Simulation summary

formula; symmetry; system; theory; D(E) averaged from about 0.2 eV below to about 0.2 eV above EF [states/eV per atom]
Sc3Ga; P63/mmc; (0001) surface, 9.8 Å film; PBEsol; 1.613